Calculated properties

Calculations on a neutral Hg vacancy (next to 4 Te) in Hg3STe2 (P3m1) (24-atom cell, from the pure elements) with r²SCAN (remark: doubtful) yield a formation enthalpy of 1.3 eV.

Calculations on B<sub>C</sub> (site 3 of 5) in trigonal ordered Sn<sub>0.2</sub>Si<sub>0.8</sub>C (P3m1) (1 in 20) with PBE (remark: doubtful: it includes the strain energy of another functional's geometry) yield a substitution energy E<sub>sub</sub> of 1.7 eV.

With r²SCAN, we obtain for the (10-10) surface of RuNi (R-3m) (3.8 Å film) a work function of 4.7 eV.

Calculations on the (001) face of monoclinic sodium beryllium oxide (Na<sub>2</sub>Be<sub>2</sub>O<sub>3</sub>) (P2<sub>1</sub>/c) (7.4 Å film) with HSE06@PBE yield a calculated E<sub>gap</sub> of 4.5 eV.

With PBEsol, we obtain for the (0001) face of hcp nickel (P6<sub>3</sub>/mmc) (10.0 Å film) a density of states N(E) averaged over approximately E<sub>F</sub> ± 0.2 eV of 1.977 states/eV per atom, a degree of spin polarisation around E<sub>F</sub> of -82.83 % and a highest spin magnetic moment among all atomic sites of 0.657 Bohr magnetons.

Calculations on Ge substituting for Ga (site 2 of 2) in β-Ga2Se3 (Cc) (1 in 12) with PBE (remark: doubtful: the moment doesn't fit the electron count, so bands are partly filled on this k-mesh) yield a net spin magnetic moment per cell of 0.662 Bohr magnetons and a highest spin magnetic moment among all atomic sites of 0.079 Bohr magnetons.

Calculations on rhombohedral MgZnSiGeO<sub>6</sub> (R3) with AM05 (remark: doubtful: it includes the strain energy of another functional's geometry) yield a ΔE<sub>mix</sub> vs. R3 MgZnGe<sub>2</sub>O<sub>6</sub> and R3 MgZnSi<sub>2</sub>O<sub>6</sub> of 5.154 meV per atom.

With PBE, we obtain for a sheet of Hf2SnS3Se3 an ionisation energy of 6.0 eV.

Calculations on Al<sub>Ge</sub> in monoclinic ordered Ge<sub>0.25</sub>Si<sub>0.75</sub> (C2/m) (1 in 8) with PET-OMAD-S (machine-learned potential) yield a substitution energy E<sub>sub</sub> of 0.5 eV.

Calculations on trigonal intermetallic Co<sub>2</sub>Pd (P-3m1) with MEAM (force field) yield a volume of 12 Å³/atom.

With r²SCAN, we obtain for F substituting for O (site 2 of 6) in Hf3ZrO8 (Pmm2) (1 in 16) a calculated max. energy gap near E<sub>F</sub> of 4.801 eV and a calculated HOMO-LUMO gap of 0.000 eV.

Calculations on Mg2SSe (P-4m2) with PBEsol yield a volume of 24 Å³/atom.

With r2SCAN+rVV10, we obtain for delta′-NbN (P63/mmc) a density of states N(E) averaged over approximately E<sub>F</sub> ± 0.2 eV of 0.180 states/eV per atom and a mean Fermi velocity ⟨v<sub>F</sub>⟩ of 4.551 10⁵ m/s.

With r²SCAN, we obtain for the (110) surface of ScZrCu2 (P4/mmm) (4.5 Å film) a work function of 3.6 eV.

With PBE, we obtain for monoclinic aluminum tantalum niobium oxide (Al<sub>2</sub>TaNbO<sub>8</sub>) (P2) an average bond length from Al to its 8 closest atoms of 2.200 angstrom.

With PBEsol, we obtain for Mn2CoAuAl4 (Pmmm) a volume of 13 Å³/atom.

With GLLB-SC, we obtain for Bi<sub>Sb</sub> (site 2 of 2) in a sheet of GeSb<sub>2</sub>Se<sub>4</sub> (1 in 8) a calculated max. energy gap near E<sub>F</sub> of 0.339 eV and a calculated HOMO-LUMO gap of 0.339 eV.

Calculations on a neutral H interstitial in 1T-NbS2 (P-3m1) (under +1% of biaxial strain in the (0001) plane, 27-atom cell) with GFN1-xTB (tight binding) (remark: doubtful: it relaxed to a cell whose proportions differ from the given one's by over 8%) yield a density of states N(E) averaged over approximately E<sub>F</sub> ± 0.4 eV of 0.887 states/eV per atom.

Calculations on the (010) face of monoclinic GeCSi<sub>6</sub> (Cm) (5.5 Å film) with PBEsol (remark: doubtful: the cells may differ in a second way, such as a distortion that only some of them made, so their differences needn't come from the stated change) yield a surface energy of 1.2 J/m².

With PBEsol, we obtain for the (100) surface of MgSc2Ga2 (P4/mbm) (7.2 Å film) a work function of 3.7 eV.

Calculations on cubic Sc<sub>4</sub>CN<sub>3</sub> (Pm-3m) with PBEsol yield a longitudinal acoustic velocity (polycrystalline average) of 9.556 km/s, a transverse acoustic velocity v<sub>T</sub> in polycrystalline form of 5.755 km/s and a Debye temperature from elastic constants of 839.7 K.

With PBEsol, we obtain for rhombohedral manganese nickel telluride (MnNiTe<sub>2</sub>) (R-3m) a magnetization M of 0.8 Bohr magnetons per atom.

Calculations on Cd5S3Se2 (Cm) with PBEsol+D3(BJ) yield a calculated max. energy gap near E<sub>F</sub> of 0.725 eV and a calculated HOMO-LUMO gap of 0.725 eV.

Calculations on the (100) face of monoclinic intermetallic FeNi<sub>4</sub> (C2/m) (3.6 Å film) with optB88-vdW (remark: doubtful: it includes the strain energy of another functional's geometry) yield a surface energy of 2.7 J/m².

With r²SCAN, we obtain for monoclinic GeSi<sub>5</sub> (P2<sub>1</sub>/m) a volume of 20 Å³/atom.

With r²SCAN, we obtain for the (11-20) face of trigonal Ga<sub>3</sub>PAsSb (P3m1) (6.0 Å film) an ionisation energy of 5.2 eV.

With r2SCAN+D3(BJ)-ATM, we obtain for B<sub>C</sub> in monoclinic disodium carbonate (25% B) a net spin magnetic moment per cell of 1 Bohr magnetons and a highest spin magnetic moment among all atomic sites of 0.235 Bohr magnetons.

With rev-vdW-DF2, we obtain for a (001) film of Cu2Sb (about 12 Å thick, with Pb for the outermost Sb) a work function of 4.0 eV.

Calculations on V<sub>Si</sub><sup>×</sup> (site 2 of 4) in monoclinic Sn<sub>4</sub>Si<sub>4</sub>C<sub>5</sub>Ge<sub>3</sub> (Pm) (32-atom cell) with PBEsol yield a density of states N(E) averaged over approximately E<sub>F</sub> ± 0.4 eV of 0.169 states/eV per atom.

With PBE, we obtain for the (10-10) face of hcp elemental ruthenium (P6<sub>3</sub>/mmc) (7.1 Å film) a mean distance to the closest neighbouring atom of 2.623 angstrom, a vertical distance between the film's topmost and bottommost nuclei of 5.233 angstrom and a shortest interatomic distance of 2.622 angstrom.

Calculations on a (001)-oriented slab of ordered Hf<sub>0.5</sub>Zr<sub>0.5</sub>Si (about 12 Å thick (on the ordered crystal's own axes)) with PBE yield a work function of 3.2 eV.

Calculations on the (010) face of monoclinic ordered Ga<sub>0.75</sub>Al<sub>0.25</sub>As (Cm) (8.1 Å film) with PBE yield an electron affinity χ of 3.8 eV.